DFT results

With r2SCAN + transition-state theory, we obtain for V_O in a-Ga-Zn-O (Ga:Zn = 1:1) (sample mean) (remark: a learned potential made the glass; not checked against measurements) a log10 D (cm²/s) at 100 °C, EF at the CBM, with trapping in charge state 0 of -24.1, a log10 D (cm²/s) at 200 °C, EF at the CBM, with trapping in charge state 0 of -19.2, a log10 D (cm²/s) at 300 °C, EF at the CBM, with trapping in charge state 0 of -16.1 and a log10 D (cm²/s) at 400 °C, EF at the CBM, with trapping in charge state 0 of -13.9.
Calculations on H_i in a-In-Zn-O (In:Zn = 2:1) (168-atom model no. 3) with HSE06 (relaxed in HSE06) + transition-state theory with r2SCAN prefactors (remark: a learned potential made the glass; the activation energy is too high, to judge by measurements; the highest saddle's energy is only estimated) yield a base-10 logarithm of the defect diffusivity in cm²/s at 100 °C in the +1 charge state of -24.0, a base-10 logarithm of the defect diffusivity in cm²/s at 200 °C in the +1 charge state of -19.4, a base-10 logarithm of the defect diffusivity in cm²/s at 300 °C in the +1 charge state of -16.4 and a base-10 logarithm of the defect diffusivity in cm²/s at 400 °C in the +1 charge state of -14.2.
Calculations on interstitial hydrogen in amorphous In2O3 (180-atom model no. 7) with HSE06 + transition-state theory with r2SCAN prefactors (remark: a learned potential made the glass; the activation energy is too high, to judge by measurements) yield a base-10 logarithm of the defect diffusivity in cm²/s at 100 °C in the +1 charge state of -18.2, a base-10 logarithm of the defect diffusivity in cm²/s at 200 °C in the +1 charge state of -14.6, a base-10 logarithm of the defect diffusivity in cm²/s at 300 °C in the +1 charge state of -12.3 and a base-10 logarithm of the defect diffusivity in cm²/s at 400 °C in the +1 charge state of -10.8.
Calculations on oxygen vacancy in amorphous In–Ga–Zn–O (In:Ga:Zn = 3:2:1) (sample mean) with HISS + transition-state theory with r2SCAN prefactors (remark: a learned potential made the glass; not checked against measurements) yield a base-10 logarithm of the defect diffusivity in cm²/s at 100 °C in the +2 charge state of -21.8, a base-10 logarithm of the defect diffusivity in cm²/s at 200 °C in the +2 charge state of -17.4, a base-10 logarithm of the defect diffusivity in cm²/s at 300 °C in the +2 charge state of -14.5 and a base-10 logarithm of the defect diffusivity in cm²/s at 400 °C in the +2 charge state of -12.5.
With HSE06 (relaxed in HSE06) + transition-state theory with r2SCAN prefactors, we obtain for H_i in a-Ga-Zn-O (Ga:Zn = 5:1) (174-atom model no. 2) (remark: a learned potential made the glass; the activation energy is too high, to judge by measurements) a base-10 logarithm of the defect diffusivity in cm²/s at 100 °C in the +1 charge state of -14.2, a base-10 logarithm of the defect diffusivity in cm²/s at 200 °C in the +1 charge state of -11.7, a base-10 logarithm of the defect diffusivity in cm²/s at 300 °C in the +1 charge state of -10.1 and a base-10 logarithm of the defect diffusivity in cm²/s at 400 °C in the +1 charge state of -9.0.
Calculations on H_i in a-Ga-Zn-O (Ga:Zn = 1:2) (156-atom model no. 6) with DD-PBE0 + transition-state theory with r2SCAN prefactors (remark: a learned potential made the glass; the activation energy is too high, to judge by measurements; a lower path may be missing) yield a base-10 logarithm of the defect diffusivity in cm²/s at 100 °C in the +1 charge state of -17.5, a base-10 logarithm of the defect diffusivity in cm²/s at 200 °C in the +1 charge state of -14.0, a base-10 logarithm of the defect diffusivity in cm²/s at 300 °C in the +1 charge state of -11.6 and a base-10 logarithm of the defect diffusivity in cm²/s at 400 °C in the +1 charge state of -10.0.
With HISS + transition-state theory with r2SCAN prefactors, we obtain for H_i in amorphous InGaZnO4 generated with a cooling rate of 270 K/ps (168-atom model no. 4) (remark: a learned potential made the glass; the activation energy is too high, to judge by measurements) a log10 D (cm²/s) at 100 °C, EF at the CBM, with trapping in charge state -1 of -23.8, a log10 D (cm²/s) at 200 °C, EF at the CBM, with trapping in charge state -1 of -19.0, a log10 D (cm²/s) at 300 °C, EF at the CBM, with trapping in charge state -1 of -15.9 and a log10 D (cm²/s) at 400 °C, EF at the CBM, with trapping in charge state -1 of -13.7.
With HSE06 + transition-state theory with r2SCAN prefactors, we obtain for H_i in a-In-Ga-O (In:Ga = 1:5) (180-atom model no. 5) (remark: a learned potential made the glass; the activation energy is too high, to judge by measurements) a base-10 logarithm of the defect diffusivity in cm²/s at 100 °C in the +1 charge state of -17.5, a base-10 logarithm of the defect diffusivity in cm²/s at 200 °C in the +1 charge state of -14.1, a base-10 logarithm of the defect diffusivity in cm²/s at 300 °C in the +1 charge state of -11.9 and a base-10 logarithm of the defect diffusivity in cm²/s at 400 °C in the +1 charge state of -10.4.
With HISS + transition-state theory with r2SCAN prefactors, we obtain for an O vacancy in amorphous In-Ga-Zn oxide (In:Ga:Zn = 3:1:1) (168-atom sample no. 6) (remark: a learned potential made the glass; not checked against measurements) a log10 D (cm²/s) at 300 °C, EF at the CBM, with trapping in charge state 0 of -17.0 and a log10 D (cm²/s) at 400 °C, EF at the CBM, with trapping in charge state 0 of -14.5.
Calculations on V_O in a-In-Ga-O (In:Ga = 2:1) (180-atom model no. 3) with r2SCAN + transition-state theory (remark: a learned potential made the glass; not checked against measurements) yield a log10 D (cm²/s) at 200 °C, EF at the CBM, with trapping in charge state 0 of -11.4, a log10 D (cm²/s) at 300 °C, EF at the CBM, with trapping in charge state 0 of -9.6 and a log10 D (cm²/s) at 400 °C, EF at the CBM, with trapping in charge state 0 of -8.3.
With HSE06 (relaxed in HSE06) + transition-state theory with r2SCAN prefactors, we obtain for oxygen vacancy in amorphous In–Ga–Zn–O (In:Ga:Zn = 1:3:6) (154-atom model no. 4) (remark: a learned potential made the glass; not checked against measurements; corrected for the glass's own relaxation) a base-10 logarithm of the defect diffusivity in cm²/s at 100 °C in the +2 charge state of -16.6, a base-10 logarithm of the defect diffusivity in cm²/s at 200 °C in the +2 charge state of -13.4, a base-10 logarithm of the defect diffusivity in cm²/s at 300 °C in the +2 charge state of -11.2 and a base-10 logarithm of the defect diffusivity in cm²/s at 400 °C in the +2 charge state of -9.7.
Calculations on V_O in a-In-Ga-O (In:Ga = 1:1) (180-atom model no. 2) with HISS + transition-state theory with r2SCAN prefactors (remark: a learned potential made the glass; not checked against measurements; corrected for the glass's own relaxation) yield a log10 D (cm²/s) at 100 °C, EF at the CBM, with trapping in charge state 0 of -24.9, a log10 D (cm²/s) at 200 °C, EF at the CBM, with trapping in charge state 0 of -19.8, a log10 D (cm²/s) at 300 °C, EF at the CBM, with trapping in charge state 0 of -16.4 and a log10 D (cm²/s) at 400 °C, EF at the CBM, with trapping in charge state 0 of -14.0.